Cd3ZnSn2O8 [Imm2], neutral Cd-on-Sn antisite, 28-atom cell; vdW-DF2; net spin moment of the cell 1.982 μB; largest spin moment on one atom 0.286 μB